First-principles data

crystal  space group  system  functional  remark  EA [eV]
C$_{16}$H$_{12}$CdCl$_{2}$N$_{4}$O$_{2}$  No. 15  (10$\bar{1}$) surface, top layer H, then H (out of CH), a half-occupied layer of C, C (out of CH), H (out of CH), a half-occupied layer of C, C (out of CH), H and C, from the bulk band edges  r2SCAN+rVV10  -  2.21
tristrontium diarsenate  No. 166  (01$\bar{1}$2) surface, top layer O, then Sr, O and As, from the bulk band edges  DFT-r2SCAN  -  1.69
ordered Sr$_{0.5}$Ca$_{0.5}$SnO$_{3}$  No. 31  (010) surface, top layer 2 O, then SrO, from the bulk band edges  DFT-HSE06  -  3.61
antimony sesquioxide  No. 56  (100) surface, top layer Sb, then O, from the bulk band edges  DFT-HSE06  -  2.41
RbSb$_{2}$  No. 12  (20$\bar{1}$) surface, top layer Sb, then Sb and Rb, from the bulk band edges  r2SCAN+rVV10  -  3.96
Y$_{3}$Mg$_{2}$TiS$_{8}$  No. 166  (0001) surface, top layer a half-occupied layer of Ti, then Mg, from the bulk band edges  DFT-r2SCAN  -  3.96
tellurium(IV) fluoride  No. 19  (102) surface, top layer F, then a half-occupied layer of F, TeF$_{3}$ (out of Te$_{2}$F$_{3}$), F, F, Te$_{2}$F$_{2}$ (out of Te$_{2}$F$_{3}$), F, a half-occupied layer of F and F, from the bulk band edges  r2SCAN+rVV10  -  3.60
Mg5Si2O8F2  P21/c  (100) surface, ending in Mg over F, from the bulk band edges  DFT-r2SCAN  -  0.51
rubidium orthophosphate  No. 62  (011) surface, top layer Rb, then Rb and O, from the bulk band edges  DFT-r2SCAN  -  -0.62
strontium dialuminate  No. 15  (100) surface, top layer a half-occupied layer of SrO, then AlO$_{2}$, from the bulk band edges  DFT-HSE06  -  0.65
olivine-type Mg$_{2}$SnSe$_{4}$  -  (100) surface, top layer Mg, then 2 Se, from the bulk band edges  DFT-HSE06  -  4.65
LiBa$_{2}$Cu$_{3}$O$_{6}$  No. 69  (001) surface, top layer 2 Ba, then 2 O, from the bulk band edges  DFT-r2SCAN  The ionisation energy lies outside the usual range, so it may be wrong  1.17
RhAsS  Pca21  (100) surface, ending in AsS over 2 Rh, from the bulk band edges  DFT-r2SCAN  -  4.38
Ca3VN3  Cmcm  (010) surface, ending in 3 Ca over 3 N, from the bulk band edges  DFT-HSE06  -  0.84
stannite Cu$_{2}$CdGeTe$_{4}$  -  (101) surface, top layer a half-occupied layer of Cd, then Te, from the bulk band edges  r2SCAN+rVV10  -  4.59
α-Ca$_{3}$Al$_{2}$N$_{4}$  -  (010) surface, top layer N, then CaAl, from the bulk band edges  DFT-HSE06  -  0.37
rhombohedral silver bismuth diselenide  No. 166  (0001) surface, top layer a half-occupied layer of Ag, then Se, from the bulk band edges  DFT-r2SCAN  -  4.29
Cu2BeGeTe4  I-4  (103) surface, ending in Cu over Te, from the bulk band edges  r2SCAN+rVV10  -  5.10
InSbS4  P2/m  (011) surface, ending in half a plane of Sb over 2 S, from the bulk band edges  r2SCAN+rVV10  -  5.27
MgZn$_{2}$O$_{3}$  No. 9  (010) surface, top layer MgZnO$_{2}$, then MgZnO$_{2}$, from the bulk band edges  DFT-r2SCAN  -  3.75
α-MnC2O4·2H2O  -  (20-1) surface plane, terminated by 2 H, with O beneath, from the bulk band edges  DFT-HSE06  -  2.01
AlCr3VS8  R3m  (11-20) surface, ending in half a plane of Cr2S4 over AlCrVS4, from the bulk band edges  DFT-HSE06  -  5.05
MgAl4O7  C2/c  (001) surface, ending in O over 2 O, from the bulk band edges  DFT-r2SCAN  -  3.26
potassium chlorate(V)  No. 62  (011) surface, top layer O, then K, from the bulk band edges  DFT-HSE06  -  0.33
ordered Cd$_{0.5}$Zn$_{0.5}$Te$_{0.5}$Se$_{0.5}$  No. 9  (20$\bar{1}$) surface, top layer ZnTe, then CdSe, from the bulk band edges  DFT-HSE06  -  4.09
SrMgB$_{2}$O$_{5}$  No. 14  (100) surface, top layer O, then O and MgB, from the bulk band edges  DFT-r2SCAN  -  0.97
KAlAs$_{2}$O$_{7}$  No. 2  (1$\bar{1}$0) surface, top layer 2 O, then 2 O and Al, from the bulk band edges  DFT-r2SCAN  -  3.61
ordered Sr$_{0.5}$Ca$_{0.5}$CuAs  No. 164  (0001) surface, top layer a half-occupied layer of Sr, then CuAs, from the bulk band edges  DFT-HSE06  The ionisation energy lies outside the usual range, so it may be wrong  1.17
ordered SiTe$_{1.5}$S$_{0.5}$  No. 8  (20$\bar{1}$) surface, top layer Te, then S, from the bulk band edges  r2SCAN+rVV10  -  4.50
ordered Ba$_{0.25}$Sr$_{0.75}$S  No. 123  (001) surface, top layer SrS, then SrS and SrS, from the bulk band edges  r2SCAN+rVV10  -  2.20
Mg3TeSe2  Cc  (33-1) surface, ending in Mg over Mg2TeSe2, from the bulk band edges  r2SCAN+rVV10  -  3.25
HfSnO4  Cmmm  (010) surface, ending in O over HfSnO2, from the bulk band edges  DFT-r2SCAN  -  5.29